| crystal | space group | system | method | E_vac − EF [eV] |
|---|---|---|---|---|
| eta-carbide-type Ti4Ir2O | - | (111) slab, TiO3 termination above 3 Ti | r2SCAN | 3.15 |
| Fe1 Pd7 | Fm-3m, cubic | (111) slab, 4 Pd termination above FePd3 | r2SCAN | 5.06 |
| Fe4 Sc1 Ti1 | F-43m, cubic | (100) slab, half a plane of Sc termination above 2 Fe | r2SCAN | 3.56 |
| P3-NaVS2 | - | (10-11) slab, S termination above V | r2SCAN | 5.11 |
| β-Ti6Sn5 | - | (10-10) slab, Ti termination above Sn | r2SCAN | 4.10 |
| C1 O1 Zr4 | P2/m, monoclinic | (10-1) slab, Zr termination above C | r2SCAN | 3.24 |
| LaCr2Si2C | P4/mmm | (100) surface, ending in half a plane of CrSi2 over LaCrC | r2SCAN | 4.75 |
| full-Heusler Ni2HfSn | - | (100) slab, half a plane of Ni termination above HfSn | r2SCAN | 4.28 |
| C1 Hf4 N3 | Pm-3m, cubic | (210) slab, Hf2CN termination above Hf2N2 | r2SCAN | 2.84 |
| In7 Pt3 | Im-3m, cubic | (111) slab, In termination above Pt3In3 | r2SCAN | 3.99 |
| As1 Pd5 Sn1 | P4/mmm, tetragonal | (001) slab, half a plane of As termination above 2 Pd | r2SCAN | 5.28 |
| Au1 Pt2 Sc3 | P4/mmm, tetragonal | (001) slab, Sc termination above Pt, Sc and Pt | r2SCAN | 3.77 |
| Ba5P9 | Fdd2 | (111) surface, ending in Ba over P, P, P and Ba | r²SCAN+rVV10 | 2.70 |
| Pu1 Si1 | Pnma, orthorhombic | (001) slab, Pu1 Si1 termination above Pu1 Si1 | r2SCAN | 3.46 |
| LaCr6S8 | R-3 | (01-12) surface, ending in half a plane of S over Cr | r2SCAN | 4.89 |
| La5 O7 S6 V3 | Pmmn, orthorhombic | (010) slab, O termination above La | r2SCAN | 3.98 |
| Cr3SnN | P-4m2 | (001) surface, ending in CrSn over Cr | r2SCAN | 4.19 |
| Br1 La5 Sb3 | P63/mcm, hexagonal | (10-10) slab, La termination above La and Sb | r²SCAN+rVV10 | 2.90 |
| Co1 Fe1 Sn2 | P2/m, monoclinic | (001) slab, CoSn termination above Sn and 2 Fe | r2SCAN | 4.47 |
| Ba2 Eu1 O6 Re1 | Fm-3m, cubic | (111) slab, Eu termination above Ba | r2SCAN | 2.28 |
| Cu1 Mg4 O5 | I4/mmm, tetragonal | (001) slab, MgO termination above CuO | r2SCAN | 3.20 |
| N1 Zn3 Zr3 | Fd-3m, cubic | (110) slab, Zn termination above 2 Zr | r2SCAN | 3.59 |
| Ca2 Cu1 In1 Rh1 | Imm2, orthorhombic | (010) slab, Ca termination above RhCuIn | r2SCAN | 2.23 |
| GdCu4In | F-43m | (100) surface, ending in half a plane of Gd over 2 Cu | r2SCAN | 2.95 |